Computed values

At the transition-state theory on r2SCAN+rVV10 level, the reaction Si-H + HBr → Si-Br + H2 of one molecule with one Si-H bond in hydrogenated amorphous silicon carbonitride (SiCN:H) with 21% H (modelled as Si46N32C26H28) (at one 1.49 Å bond picked as typical, with the attacked Si bonded to 1 H, 1 N and 2 C, and the leaving H to 1 Si) (remark: not checked against measurements; the glass is a bond-switching model; this glass's gap and easiest reactions may be those of defects; may be several orders of magnitude too high; no tunnelling or back reaction) shows a log₁₀ k (k in s⁻¹, from the reactant complex, 25 °C) of 7.6 and a log10 per-bond rate (s⁻¹, equilibrated with 1 bar of gas, 25 °C) of -24.0. According to rev-vdW-DF2 + harmonic transition-state theory, inward diffusion of F at the Si-terminated tetragonal WSi2(112) surface (the most weakly bound atom of an adsorbed layer of 4.8 F atoms/nm² (4 per cell), with the others left on the surface, from its most stable site up to 2.15 Å deep to that 2.15 to 4.3 Å deep) (remark: not checked against measurements; a host atom moved far off its site) has a log₁₀[k(200 °C)/s⁻¹] of -18.3, a log₁₀[k(300 °C)/s⁻¹] of -12.9 and a log₁₀[k(400 °C)/s⁻¹] of -9.0. At the transition-state theory on r2SCAN+rVV10 level, the reaction Si-O + H2 → Si-H + H-O of one molecule with one Si-O bond in amorphous SiO2 of low density (at one 1.63 Å bond picked for a low transition state, with the attacked Si bonded to 4 O, and the leaving O to 2 Si at an angle of 125° to the bond) (remark: not checked against measurements; the glass is a bond-switching model; may be several orders of magnitude too high; no tunnelling or back reaction) shows a log₁₀ k (k in s⁻¹, from the reactant complex, 25 °C) of -26.0 and a log10 per-bond rate (s⁻¹, equilibrated with 1 bar of gas, 25 °C) of -28.0. At the r2SCAN+rVV10 + harmonic transition-state theory on rescaled rev-vdW-DF2 geometries and vibrations level, O in-diffusion at the Ni-terminated δ-Ni2Si(100) surface (axes b < a < c, the most weakly bound atom of an adsorbed layer of 9.6 O atoms/nm² (5 per cell), with the others left on the surface, from its most stable site on the surface to that up to 2.15 Å deep) (remark: not checked against measurements; metastable, as a structure with another adatom moved lies lower; magnetic, but relaxed without spin; the highest saddle may be that of a move along the surface; the saddle leads to a state with another adatom moved) shows a log₁₀[k(200 °C)/s⁻¹] of 7.0, a log₁₀[k(300 °C)/s⁻¹] of 8.1 and a log₁₀[k(400 °C)/s⁻¹] of 8.8. According to BEEF-vdW + harmonic transition-state theory on rescaled rev-vdW-DF2 geometries and vibrations, outward transport of fluorine atoms at the ZrSi2 (021) facet terminated by silicon (c < a < b axes, F loading 1.6 atoms/nm², from the preferred subsurface site (depth 0–2.58 Å) out to the preferred surface site) (remark: not checked against measurements) has a log₁₀[k(200 °C)/s⁻¹] of 9.4, a log₁₀[k(300 °C)/s⁻¹] of 10.0 and a log₁₀[k(400 °C)/s⁻¹] of 10.4. At the rev-vdW-DF2 + harmonic transition-state theory level, outward transport of hydrogen atoms at the NiAl (100) facet terminated by aluminum (H coverage 1.5 atoms/nm², from the most stable site at 2.15–4.3 Å depth to the most stable subsurface site up to 2.15 Å deep, tunneling neglected) (remark: not checked against measurements) shows a log₁₀[k(200 °C)/s⁻¹] of 8.7, a log₁₀[k(300 °C)/s⁻¹] of 9.5 and a log₁₀[k(400 °C)/s⁻¹] of 10.0. According to rev-vdW-DF2 + harmonic transition-state theory, H migration toward the surface in the Si/Ti-terminated C54-TiSi2(131) slab (axes a < b < c, 1.4 H atoms/nm², from its most stable site 2.15 to 4.3 Å deep to that up to 2.15 Å deep, no tunneling) (remark: not checked against measurements) has a log₁₀[k(200 °C)/s⁻¹] of 10.2, a log₁₀[k(300 °C)/s⁻¹] of 10.8 and a log₁₀[k(400 °C)/s⁻¹] of 11.2. At the BEEF-vdW + harmonic transition-state theory on rescaled rev-vdW-DF2 geometries and vibrations level, inward diffusion of P at the Si-terminated CoSi2(111) surface (2.0 P atoms/nm², from its most stable site on the surface to that up to 2.58 Å deep) (remark: not checked against measurements; the thin clean slab is slightly more stable with its upper planes slid; the saddle leads to a state with a displaced host atom) shows a log₁₀[k(200 °C)/s⁻¹] of -21.1, a log₁₀[k(300 °C)/s⁻¹] of -15.3 and a log₁₀[k(400 °C)/s⁻¹] of -11.2. According to rev-vdW-DF2 + harmonic transition-state theory, outward migration of oxygen at the Al/Co-terminated (110) surface of CoAl (4.4 O/nm² adlayer (3 per cell), initial state: weakest-bound atom at its most stable site up to 2.15 Å deep, final state: at its most stable surface site, others adsorbed throughout) (remark: not checked against measurements; a lower route may have been missed; the saddle leads to a state with another adatom moved) has a log₁₀[k(200 °C)/s⁻¹] of 6.9, a log₁₀[k(300 °C)/s⁻¹] of 8.0 and a log₁₀[k(400 °C)/s⁻¹] of 8.7. At the BEEF-vdW + harmonic transition-state theory on rescaled rev-vdW-DF2 geometries and vibrations level, H out-diffusion at the Pd(111) surface (H adlayer of 15.1 atoms nm⁻² (9 per cell), least tightly bound atom moving from its most stable site in the top 2.15 Å back to the most stable site on the surface, others staying on the surface, no tunneling) (remark: not checked against measurements) shows a log₁₀[k(200 °C)/s⁻¹] of 10.5, a log₁₀[k(300 °C)/s⁻¹] of 10.9 and a log₁₀[k(400 °C)/s⁻¹] of 11.1. At the transition-state theory on r2SCAN+rVV10 level, the reaction Mg-O + H2 → Mg-H + H-O of one molecule with one Mg-O bond in MgSiO3 in non-crystalline form (one representative scissile bond (2.03 Å), attacked Mg centre bound to 5 O, leaving-group O bound to 1 Si and 2 Mg at 121° and 124° to the scissile bond) (remark: not checked against measurements; a learned potential made the glass; other bonds change too; the search is unsure in glasses with a metal; no tunnelling or back reaction) shows a log₁₀ k (k in s⁻¹, from the reactant complex, 400 °C) of -1.8, a log10 per-bond rate (s⁻¹, equilibrated with 1 bar of gas, 400 °C) of -11.1, a log₁₀ k (k in s⁻¹, from the reactant complex, 900 °C) of 4.2 and a log10 per-bond rate (s⁻¹, equilibrated with 1 bar of gas, 900 °C) of -3.7. At the r2SCAN+rVV10 + harmonic transition-state theory on rescaled rev-vdW-DF2 geometries and vibrations level, H out-diffusion at the Pt(111) surface (the weakest-bound atom of a 10.6 H atoms/nm² adlayer (5 per cell), others kept on the surface, from its most stable site 2.15–4.3 Å deep to its most stable site within 2.15 Å below the surface, tunnelling neglected) (remark: not checked against measurements) shows a log₁₀[k(200 °C)/s⁻¹] of 12.2, a log₁₀[k(300 °C)/s⁻¹] of 12.4 and a log₁₀[k(400 °C)/s⁻¹] of 12.5.